DFT results

We ran r2SCAN + SOC on La₂Co₂Ge₂N (space group C2/m) and found that its orbital magnetic moment of cobalt with spins along [−0.01 0 1] is 0.051 Bohr magnetons and its orbital magnetic moment of nitrogen with spins along [−0.01 0 1] is 0.002 Bohr magnetons.

We ran r2SCAN + SOC on VCr14Mn (space group Cmmm) and found that its orbital magnetic moment of manganese with spins along c is 0.008 Bohr magnetons and its orbital magnetic moment of manganese with spins along the a axis is 0.008 Bohr magnetons.

We ran r2SCAN + SOC on Fe₂AlGe (iron aluminum germanide) (space group P4/mmm) and found that its orbital magnetic moment of iron with spins along c is 0.069 Bohr magnetons and its orbital magnetic moment of iron with spins along the a axis is 0.046 Bohr magnetons.

We ran r2SCAN + SOC on quaternary Heusler MnFeCoGa (space group F4̄3m) and found that its Mn orbital moment for magnetization along [1 1̄ 1] is 0.009 Bohr magnetons, its Fe orbital moment for magnetization along [1 1̄ 1] is 0.053 Bohr magnetons, its Ga orbital moment for magnetization along [1 1̄ 1] is -0.004 Bohr magnetons, its Mn orbital moment for magnetization along [110] is 0.019 Bohr magnetons and its Fe orbital moment for magnetization along [110] is 0.051 Bohr magnetons.